According to diffusion Monte Carlo on cohesion (with LDA's fixed nodes, against r2SCAN+rVV10), Na₂BaS₂ (space group P-3m1) has a correction by diffusion Monte Carlo to the cohesive energy of -0.13 eV per atom.

According to diffusion Monte Carlo on cohesion (with LDA's fixed nodes, against r2SCAN), brownmillerite dicalcium aluminate has a correction by diffusion Monte Carlo to the cohesive energy of -0.11 eV per atom.

At the diffusion Monte Carlo on cohesion (with LDA's fixed nodes, against r2SCAN) level, Ba₂Sc₂O₅ (space group Ima2) shows a correction by diffusion Monte Carlo to the cohesive energy of -0.22 eV per atom.

According to diffusion Monte Carlo on cohesion (with LDA's fixed nodes, against r2SCAN+rVV10), TeSe (space group P1) has a correction by diffusion Monte Carlo to the cohesive energy of -0.17 eV per atom.

According to diffusion Monte Carlo on cohesion (with LDA's fixed nodes, against r2SCAN), Sr₄OCl₆ (strontium oxychloride) (space group P6₃mc) has a correction by diffusion Monte Carlo to the cohesive energy of -0.01 eV per atom.

According to diffusion Monte Carlo on cohesion (with LDA's fixed nodes, against r2SCAN+rVV10), HIO₃ (iodic acid) (space group P2₁2₁2₁) has a correction by diffusion Monte Carlo to the cohesive energy of -0.26 eV per atom.

According to diffusion Monte Carlo on cohesion (with LDA's fixed nodes, against r2SCAN+rVV10), SrMg₂P₂ (space group P-3m1) has a correction by diffusion Monte Carlo to the cohesive energy of -0.25 eV per atom.

According to diffusion Monte Carlo on cohesion (with LDA's fixed nodes, against r2SCAN), LiSiB (space group P6₃mc) has a correction by diffusion Monte Carlo to the cohesive energy of -0.07 eV per atom.